Computed values

| Compound | Symmetry | Case | Functional | Remark | top zone-centre optical mode [1/cm] |
|---|---|---|---|---|---|
| PbSi7C8 | F-43m | - | DFT-PBEsol | without LO-TO splitting | 810 |
| VTaCN | P31m | - | DFT-PBEsol | without LO-TO splitting | 758 |
| W-Mo-Rh compound WMoRh₂ | Cmmm | - | PET-OMAD-S (machine-learned potential) | without LO-TO splitting | 230 |
| MgHgO₂ (magnesium mercury oxide) | R3̄m | at 8 GPa | DFT-r2SCAN | without LO-TO splitting | 721 |
| W-Mo-Ru-Rh compound WMoRu₅Rh | Amm2 | - | DFT-PBEsol | without LO-TO splitting | 245 |
| Cd₂Ge₂P₃Sb | C2 | - | DFT-r2SCAN | without LO-TO splitting | 364 |
| Mg₃Y₃PdSi₂ (magnesium yttrium palladium silicide) | P6̄2m | - | PET-OMat-S (machine-learned potential) | without LO-TO splitting | 295 |
| Mg-Y-Lu compound Mg₂Y₃Lu | P4/mmm | - | DFT-r2SCAN | without LO-TO splitting | 225 |
| BaTaNbO6 | Cm | +1.5% uniaxial strain along [001] | DFT-PBEsol | without LO-TO splitting | 832 |
| ZrTiSnS₆ (zirconium titanium tin sulfide) | P3m1 | +2% uniaxial strain along [11-20], other dimensions held | PET-OMAD-S+D3(BJ) (machine-learned potential) | without LO-TO splitting | 365 |
| HfNiP (hafnium nickel phosphide) | P6̄m2 | -2.4% biaxial strain in the (0001) plane | DFT-r2SCAN | without LO-TO splitting | 495 |
| Cs₂Cd₂F₄BrCl | I4mm | on the lattice of Rb2Cd2F4BrCl | DFT-PBEsol | without LO-TO splitting | 435 |
| Ag2CdPbS2Se2 | Fmm2 | - | SevenNet-l3i5 (machine-learned potential) | without LO-TO splitting | 246 |
| LiYCl₄ (lithium yttrium chloride) | C2/m | +1% uniaxial strain along [010] | rVV10 | without LO-TO splitting | 300 |
| Ti2Rh | I4/mmm | +1% biaxial strain in the (100) plane | DFT-r2SCAN | without LO-TO splitting | 343 |
| MgPt3Ag2 | P-3m1 | - | DFT-PBEsol | without LO-TO splitting | 272 |